First-principles data

- IrMgLa (#62), 193Ir Mössbauer spectrum: r2SCAN meta-GGA iridium quadrupole splitting Δ -3.44 mm/s, iridium electric field gradient (V_zz) -22.0 ×10²¹ V/m², EFG asymmetry parameter η at the Ir site 0.28
- NiFe₄Ge₂ (#166): r2SCAN with spin–orbit coupling MAE density 0.31 MJ/m³, magnetic anisotropy ΔE 0.041 meV per magnetic atom, anisotropy field 0.55 T, magnetic hardness parameter κ 0.44, theoretical (BH)_max 375 kJ/m³
- bismuth copper selenium oxide (#129), on the r2SCAN structure: G₀W₀@r2SCAN theoretical E_g 1.06 eV [lab value: band gap 0.8 eV (ZrCuSiAs type)]
- SrCeN2 (R-3m): GW (G₀W₀@r2SCAN) theoretical smallest direct band-gap energy E_g,dir 1.87 eV, theoretical SOC-corrected band gap 1.77 eV, theoretical smallest direct gap including spin–orbit coupling (SOC) 1.77 eV
- Ir₃Ti₂Hf₃ (#193): r2SCAN meta-GGA iridium electric field gradient (V_zz) 2.01 ×10²¹ V/m², EFG asymmetry parameter η at the Ir site 0.13, absolute value of the nuclear quadrupole coupling constant of iridium 39.6 MHz, highest Ir NQR frequency 19.8 MHz
- Nb₃Sc₁₁O₂₄ (#1), scandium-on-niobium antisite defect, site 1a at 0.75 0.75 0.75, in the growth that favours it most: r2SCAN with HSE06 band edges (remark: further charges may be stable) energy of defect formation with the Fermi level at the gap centre -0.03 eV
- Au₄LaCa₃ (#229), 197Au Mössbauer spectrum: r2SCAN meta-GGA gold quadrupole splitting Δ 0.84 mm/s, gold electric field gradient (V_zz) 7.91 ×10²¹ V/m², EFG asymmetry parameter η at the Au site 0.00
- BiPtMg₄ (#15): r2SCAN meta-GGA platinum electric field gradient (V_zz) -30.0 ×10²¹ V/m², EFG asymmetry parameter η at the Pt site 0.25